First-principles data

Im-3m K(110) on C2/c Y2SiO5(20-1); r2SCAN+rVV10 (remark: this method failed a lab check: work of separation); W_sep: 0.653 J/m^2
P312 SrGeTeO6(11-22) on Fm-3m BaF2(111); r2SCAN+rVV10 with HSE06 band edges; barrier height for holes going from SrGeTeO6 to BaF2: 1.64 eV; barrier height for electrons going from BaF2 to SrGeTeO6: -1.95 eV
Fm-3m GeTe(100) on F-43m GaAs(110); r2SCAN+rVV10 with HSE06 band edges; barrier height for holes going from GeTe to GaAs: 0.0458 eV; barrier height for electrons going from GaAs to GeTe: -0.979 eV
Fd-3m SrPd2(100) on P-42m AgIn5Se8(001); r2SCAN+rVV10 with HSE06 band edges (remark: this method failed a lab check: a barrier's change between two metals on one substrate); barrier height ΦBn: 0.169 eV; barrier height ΦBp: 1.01 eV
CuCrO2 (01-12) covered by Ga2Te5 (121); r2SCAN+rVV10; W_sep: 0.650 J/m^2; minimum atom–atom distance between film and substrate: 2.04 Å; interface dipole potential step ΔV: 0.566 eV
BeS (110)/ZrOS (100) heterojunction, coincidence cell 2; r2SCAN+rVV10 with HSE06 band edges; barrier height for holes going from BeS to ZrOS: -0.0796 eV; barrier height for electrons going from ZrOS to BeS: 0.517 eV
Nb(110) on CaTiO3(001) (orthorhombic perovskite structure); r2SCAN+rVV10; interface distance d_int: 1.46 Å
Si (100) covered by Ga2Te5 (101), coincidence cell 4; r2SCAN+rVV10; W_sep: 1.13 J/m^2; minimum atom–atom distance between film and substrate: 2.39 Å; interface dipole potential step ΔV: -0.169 eV
Au (111)–monolayer WSSe (Se side down) interface; r2SCAN+rVV10 with HSE06 band edges (remark: this method failed a lab check: a barrier's change between two contacts, against spectra); barrier height ΦBn: 1.10 eV; barrier height ΦBp: 0.829 eV
P-3m1 Pr2O3(01-11) on I-42d AgAlTe2(110); r2SCAN+rVV10 with HSE06 band edges (remark: 4f levels left out); barrier height for holes going from Pr2O3 to AgAlTe2: -2.26 eV; barrier height for electrons going from AgAlTe2 to Pr2O3: 0.971 eV
Ge (111) covered by K2Se (111); r2SCAN+rVV10; W_sep: 0.470 J/m^2; minimum atom–atom distance between film and substrate: 2.45 Å; interface dipole potential step ΔV: -2.50 eV
Ta3AlC2 (0001) covered by Bi (0001); r2SCAN+rVV10; W_sep: 1.74 J/m^2; minimum atom–atom distance between film and substrate: 2.77 Å; contact potential Vc: -0.813 eV
P63/mmc MoSe2(0001) on Fd-3m Ge(100); r2SCAN+rVV10 with HSE06 band edges; barrier height for holes going from MoSe2 to Ge: -0.946 eV; barrier height for electrons going from Ge to MoSe2: -0.216 eV
Fm-3m Cu(111) on Pnma BaSi2O5(100); r2SCAN+rVV10 (remark: this method failed a lab check: work of separation); W_sep: 0.360 J/m^2
Fm-3m Ag(111) on P-3m1 Nd2O2S(0001); r2SCAN+rVV10; minimum atom–atom distance between film and substrate: 2.43 Å; interface dipole potential step ΔV: 1.06 eV
LaFeO3 (100) covered by MgAl2C2 (10-11); r2SCAN+rVV10; W_sep: 1.85 J/m^2; minimum atom–atom distance between film and substrate: 1.77 Å; interface dipole potential step ΔV: -0.167 eV
SrTl (110)/Te3SeO8 (001); r2SCAN+rVV10 with HSE06 band edges (remark: this method failed a lab check: a barrier's change between two metals on one substrate); barrier height ΦBn: 0.992 eV; barrier height ΦBp: 2.92 eV
Cr3Te4 bilayer; r2SCAN+rVV10; normal traction–separation stiffness: 48.9 GPa/nm; tangential interface stiffness (Kt): 17.5 GPa/nm; interlayer distance between facing atomic planes: 3.16 Å
I41/amd LuPO4(100) on Fd-3m Si(111); r2SCAN+rVV10 with HSE06 band edges; barrier height for holes going from LuPO4 to Si: -4.82 eV; barrier height for electrons going from Si to LuPO4: 2.36 eV
CsBr (110) covered by Cu (110); r2SCAN+rVV10; minimum atom–atom distance between film and substrate: 2.63 Å; interface dipole potential step ΔV: 1.95 eV
Au (111) covered by YCo5 (0001); r2SCAN+rVV10; W_sep: 3.67 J/m^2; minimum atom–atom distance between film and substrate: 2.65 Å; contact potential Vc: -0.955 eV
Fm-3m Au(111) on R-3m Bi(01-12), fit 4; r2SCAN+rVV10; W_sep: 1.30 J/m^2; minimum atom–atom distance between film and substrate: 2.94 Å; contact potential Vc: 1.25 eV
cubic ZnS (110) covered by Ta (110); r2SCAN+rVV10; minimum atom–atom distance between film and substrate: 2.47 Å; interface dipole potential step ΔV: 0.879 eV
LaN (100)/GeAsSe (001) heterojunction; r2SCAN+rVV10 with HSE06 band edges; barrier height for holes going from LaN to GeAsSe: 1.51 eV; barrier height for electrons going from GeAsSe to LaN: -0.129 eV
P63/mmc MoS2(0001) on P-1 Ca2V2O7(001); r2SCAN+rVV10; W_sep: 0.346 J/m^2; minimum atom–atom distance between film and substrate: 2.82 Å; interface dipole potential step ΔV: -0.0782 eV
wurtzite CdTe [P63mc]; r2SCAN+rVV10; magnetization M: 0.0 Bohr magnetons per atom
Pm-3m SmRh(100) on Fd-3m ZrW2(100); r2SCAN+rVV10; W_sep: 5.34 J/m^2; minimum atom–atom distance between film and substrate: 2.50 Å; contact potential Vc: 0.559 eV
Fm-3m MgO(100) on P63/mmc AgCoO2(0001), fit 2; r2SCAN+rVV10 with HSE06 band edges; barrier height for holes going from MgO to AgCoO2: -2.48 eV; barrier height for electrons going from AgCoO2 to MgO: 1.42 eV
Sc3SnO [Pm-3m]; r2SCAN; formation energy per atom: -1.6 eV/atom
film of RhZr on amorphous Al2O3; r2SCAN with HSE06 band edges (remark: a learned potential made the glass; doubtful); barrier height ΦBp: 4.55 eV
Fm-3m HoN(100) on P-43m Cu3NbSe4(100); r2SCAN+rVV10 with HSE06 band edges (remark: 4f levels left out); barrier height for holes going from HoN to Cu3NbSe4: 0.576 eV; barrier height for electrons going from Cu3NbSe4 to HoN: -0.743 eV
TaN (10-10) [P-62m] covered by CoSn (0001); r2SCAN+rVV10; W_sep: 3.86 J/m^2; minimum atom–atom distance between film and substrate: 1.90 Å; contact potential Vc: -0.0101 eV